r2SCAN predicts that B3Be4Mg (space group P4/mmm) has an E_f of 0.00 eV atom⁻¹. HSE06 predicts that CaGeZn (space group Pnma) has an E_f of -0.54 eV atom⁻¹. r2SCAN predicts that BaMn4SiP2 (space group P4/mmm) has an E_f of -0.70 eV atom⁻¹. r2SCAN predicts that F6MnSi (space group Fm-3m) has an E_f of -3.23 eV atom⁻¹. r2SCAN predicts that defect chalcopyrite Ga2S4Zn has an E_f of -0.89 eV atom⁻¹. r2SCAN gives N2UYb (space group I4_1/amd) an E_f of -1.63 eV atom⁻¹. optB86b-vdW predicts that CuF8Sn (space group Cmmm) has an E_f of -1.71 eV atom⁻¹. r2SCAN predicts that Be2PSc2 (space group R-3m) has an E_f of -0.70 eV atom⁻¹. PBE gives Mg3(BO3)I3 (space group P-1) an E_f of -1.89 eV atom⁻¹. r2SCAN gives CPu (space group I4/mmm) an E_f of -0.09 eV atom⁻¹. In the lab, CPu (face-centred cubic, Fm-3m) shows a formation enthalpy of -50.2 kJ/mol (298 K). r2SCAN predicts that Ca2F7Rb3 (space group I4/mmm) has an E_f of -3.58 eV atom⁻¹. PBE predicts that Ga4Zr (space group I4/mmm) (no spin) has an E_f of -0.38 eV atom⁻¹. r2SCAN predicts that Cu4NaSe4 (space group P6_3/mmc) has an E_f of -0.39 eV atom⁻¹. PBE0 gives F5PbSb (space group Cm) an E_f of -2.38 eV atom⁻¹. r2SCAN gives Li2O6ReW (space group R3) an E_f of -2.12 eV atom⁻¹. r2SCAN predicts that Al4Sr (space group I4/mmm) has an E_f of -0.26 eV atom⁻¹.